Compound  Space group  Theory  Maximum on-site magnetic moment [μ_B]  J$_s$ [T]  Absolute value of the spin polarization at E$_F$ [%]  Energy advantage of parallel spin alignment over the best alternative arrangement [meV per magnetic atom]
CFe$_2$La$_2$Si$_2$  C2/m  DFT (r2SCAN)  1.68  0.00  0.0  -81